Calculated properties

At the r2SCAN+D4 level, tetragonal Cd₄SSe₂Te in P-4m2, #115 shows a formation energy from the elements of -0.71 eV/atom.